## monoclinic As1 Be2 Ge2 P3 (space group C2, #5), Be_i migration, ion charge: 2, path: the easiest that leads in all three directions
r²SCAN on a learned potential's paths results
3D migration barrier: 0.48 eV